DFT results

formula & case & method & remark & energy of the molecule beside the bond before it reacts (relative to the free gas and the empty glass) [eV] \\
\hline
a-BN with sp² hybridization & reaction B-N + NH3 → B-NH2 + H-N of one molecule with one B-N bond, for cleavage of one 1.51 Å bond chosen for its low transition- and final-state energies, with attack on B bound to 3 N and the leaving N bridging 3 B at 105° and 135° to the cleaved bond & r2SCAN+rVV10 & not checked against measurements; the glass is a bond-switching model; the molecule is no longer intact at the start & -1.26 \\
porous organosilicate glass (SiCOH) with two methyl groups to three Si (modelled as Si27C18O45H54) & reaction Si-O + NH3 → Si-NH2 + H-O of one molecule with one Si-O bond, at one 1.63 Å bond picked for a low product, with the attacked Si bonded to 3 O and 1 C, and the leaving O to 2 Si at an angle of 138° to the bond & r2SCAN+rVV10 & not checked against measurements; the glass is a bond-switching model & -0.36 \\
hydrogenated amorphous silicon carbonitride (SiCN:H) with 39% H (modelled as Si36N22C28H54) & reaction Si-N + HCl → Si-Cl + H-N of one molecule with one Si-N bond, at one 1.77 Å bond picked as typical, with the attacked Si bonded to 3 N and 1 C, and the leaving N to 3 Si at angles of 118° and 122° to the bond & rev-vdW-DF2 on r2SCAN+rVV10 geometries & not checked against measurements; the glass is a bond-switching model; the molecule is no longer intact at the start & -0.49 \\
silicon-rich hydrogenated amorphous silicon nitride (SiN:H) with 13% H (modelled as Si52N56H16) & reaction Si-H + H2O → Si-OH + H2 of one molecule with one Si-H bond, at one 1.48 Å bond picked as typical, with the attacked Si bonded to 1 H and 3 N, and the leaving H to 1 Si & r2SCAN+rVV10 & not checked against measurements; the glass is a bond-switching model & -0.58 \\
organosilicate glass (SiCOH) with one methyl group to three Si (modelled as Si30C10O55H30) & reaction Si-O + H2O → Si-OH + H-O of one molecule with one Si-O bond, at one 1.62 Å bond picked as typical, with the attacked Si bonded to 4 O, and the leaving O to 2 Si at an angle of 132° to the bond & r2SCAN on r2SCAN+rVV10 geometries & not checked against measurements; the glass is a bond-switching model & -0.34 \\
OSG (SiCOH) with one methyl group per Si atom (modeled as Si₂₂C₂₂O₃₃H₆₆) & reaction Si-O + HCl → Si-Cl + H-O of one molecule with one Si-O bond, scission of a representative 1.63 Å bond, with 3 O and 1 C around the attacked silicon and 2 Si subtending 133° at the leaving oxygen & r2SCAN+rVV10 & not checked against measurements; the glass is a bond-switching model & -0.05 \\
vitreous Zn₂SiO₄ & reaction Zn-O + H2O → Zn-OH + H-O of one molecule with one Zn-O bond, for one 1.9 Å bond chosen as representative, with 4 O around the Zn under attack and 1 Si plus 2 Zn around the leaving O, at 113° and 119° to the bond & r2SCAN on r2SCAN+rVV10 geometries & not checked against measurements; a learned potential made the glass; other bonds change too; the search is unsure in glasses with a metal; includes a lasting rearrangement of the glass & 0.15 \\
vitreous Si₂N₂O & reaction Si-O + HF → Si-F + H-O of one molecule with one Si-O bond, scission of a representative 1.61 Å bond, with 3 O and 1 N around the attacked silicon and 2 Si subtending 122° at the leaving oxygen & r2SCAN on r2SCAN+rVV10 geometries & not checked against measurements; a learned potential made the glass & -0.22 \\
normal-density amorphous SiO₂ generated by bond switching & reaction Si-O + H2O → Si-OH + H-O of one molecule with one Si-O bond, single 1.62 Å bond picked for low TS energy, attacked Si 4-fold coordinated by O, leaving O 2-fold coordinated by Si, bond angle at that O 122° & r2SCAN on r2SCAN+rVV10 geometries & not checked against measurements; the glass is a bond-switching model & -0.41 \\
organosilicate glass (SiCOH) with CH2 as a quarter of its bridges (modelled as Si32C16O48H32) & reaction Si-C + NH3 → Si-NH2 + H-C of one molecule with one Si-C bond, at one 1.87 Å bond picked as typical, with the attacked Si bonded to 2 O and 2 C, and the leaving C to 2 H and 2 Si at angles of 109°, 110° and 111° to the bond & PBE0-D3(BJ) on r2SCAN+rVV10 geometries & not checked against measurements; the glass is a bond-switching model & -0.43 \\
vitreous Sc₂O₃ & reaction Sc-O + H2O → Sc-OH + H-O of one molecule with one Sc-O bond, one representative bond of length 2.14 Å between the attacked Sc (bound to 6 O) and the departing O (bound to 4 Sc, at 97°, 98° and 118° to the bond) & rev-vdW-DF2 on r2SCAN+rVV10 geometries & not checked against measurements; a learned potential made the glass; other bonds change too; the search is unsure in glasses with a metal & 1.57 \\
SiOCN glass (H atomic fraction 11%, model stoichiometry Si₄₀O₄₀N₁₈C₁₀H₁₄) & reaction Si-O + H2 → Si-H + H-O of one molecule with one Si-O bond, scission of a representative 1.62 Å bond, with 3 O and 1 N around the attacked silicon and 2 Si subtending 120° at the leaving oxygen & PBE0-D3(BJ) on r2SCAN+rVV10 geometries & not checked against measurements; the glass is a bond-switching model & -0.13 \\
vitreous As₂Se₃ & reaction As-As + H2O → As-OH + H-As of one molecule with one As-As bond, at one 2.55 Å bond picked as typical, with the attacked As bonded to 2 Se and 1 As, and the leaving As to 2 Se and 1 As at angles of 101° and 103° to the bond & PBE0-D3(BJ) on r2SCAN+rVV10 geometries & not checked against measurements; a learned potential made the glass & -0.60 \\
vitreous MgSiO₃ & reaction Si-O + NH3 → Si-NH2 + H-O of one molecule with one Si-O bond, for one 1.65 Å Si–O bond chosen for a low-energy transition state, attacked Si bonded to 4 O, leaving O bonded to 1 Si and 2 Mg at 93° and 113° to that bond & r2SCAN+rVV10 & not checked against measurements; a learned potential made the glass; other bonds change too; the search is unsure in glasses with a metal & -0.98 \\
amorphous SiCN:H dielectric whose H atomic fraction is 21% (represented by Si₄₆N₃₂C₂₆H₂₈) & reaction Si-C + H2O → Si-OH + H-C of one molecule with one Si-C bond, one bond chosen for product stability, 1.91 Å long, coordination 2 N + 2 C at the attacked Si and 1 H + 3 Si at the leaving C, angles to the bond at that C 84°, 114°, 122° & PBE0-D3(BJ) on r2SCAN+rVV10 geometries & not checked against measurements; the glass is a bond-switching model; this glass's gap and easiest reactions may be those of defects & -0.64 \\
vitreous Si₄O₅N₂ & reaction Si-O + H2O → Si-OH + H-O of one molecule with one Si-O bond, single typical site: bond length 1.62 Å, Si under attack with 4 O neighbors, departing O with 2 Si neighbors and a bond angle of 128° & PBE0-D3(BJ) on r2SCAN+rVV10 geometries & not checked against measurements; a learned potential made the glass & -0.41 \\